Calculated properties

1. orthorhombic Sc₅HfPt₆ (space group Immm, orthorhombic): r²SCAN N(E_F) including spin-orbit coupling 0.61 per eV per atom, cohesive energy E_c including the spin-orbit interaction 5.98 eV per atom
2. orthorhombic LiAg₂IBr₂ (space group Cmc2₁, orthorhombic): r2SCAN+rVV10 Ag 4d electron count per atom (filled states) 9.9, Ag 4d-band center vs. VBM (occupied states) -2.27 eV, I 5p electron count per atom (filled states) 5.6, I 5p-band center vs. VBM (occupied states) -1.91 eV, Br 4p electron count per atom (filled states) 5.6, Br 4p-band center vs. VBM (occupied states) -2.63 eV
3. orthorhombic ZrV₄B₂ (space group Cmmm, orthorhombic): r²SCAN formation energy -0.48 eV per atom
4. monoclinic Ag₄Te₃Se₂ (space group C2/m, monoclinic): r2SCAN+rVV10 Fermi-level DOS projected onto Ag 4d orbitals (per eV per Ag atom) 0.088, Fermi-level DOS projected onto Te 5s orbitals (per eV per Te atom) 0.007, Fermi-level DOS projected onto Te 5p orbitals (per eV per Te atom) 0.33, Fermi-level DOS projected onto Se 4p orbitals (per eV per Se atom) 0.35
5. triclinic C₁₂H₁₁N₃OS (space group P1̄, triclinic): r2SCAN+rVV10 elastic shear modulus 6.8 GPa, Young's modulus (Y) 17.6 GPa, Poisson's ratio ν 0.30, density 1.54 g/cm3, inverse volume compressibility 13.7 GPa, universal anisotropy 4.2
6. Fe4AlGe (space group C2/m): r²SCAN Fe–Fe nearest-neighbor distance 2.46 Å, nearest-neighbour Fe–Ge distance 2.52 Å, nearest-neighbour Fe–Al distance 2.54 Å
7. BaScBi2 (space group C2/m): r2SCAN+rVV10 unscreened Drude plasma frequency ħω_p 2.78 eV, minimum unscreened plasma energy over polarizations 0.79 eV, lowest bulk plasmon energy 10.40 eV, solar absorptance of an opaque sample 59 %, T_vis of a 10 nm film 34 %, width of the hyperbolic region 0.71 eV
8. monoclinic Cs₃TlCl₆ (space group P2₁/c, monoclinic): r2SCAN+rVV10 nearest-neighbour Tl–Cl distance 2.59 Å, nearest-neighbour Cs–Cl distance 3.29 Å